| Compound | System | Functional | Remark | Result |
|---|---|---|---|---|
| a single Zn adatom at a close-packed step of W(110) | - | GGA-PBEsol | the same calculation in r2SCAN+rVV10 missed its lab check on metal adatoms | energy change on adsorbing a free atom at the step's foot (negative if bound) -2.419 eV |
| β-silicon nitride | Mg-P pair (Mg(Si)–P(Si)), charge +1, spin 1, about C1 symmetry, nucleus: N with 2 Si at 1.72 to 1.74 Å and 1 Mg at 1.98 Å, 3.17 Å from the atom with the most spin | r2SCAN on HSE06 geometries | in a test radical the isotropic part was over 25% off the all-electron value | ¹⁴N Fermi contact hyperfine constant 13.8 MHz; ¹⁴N dipolar HFCC A_dip (A∥ = A_iso + 2A_dip) 12.2 MHz |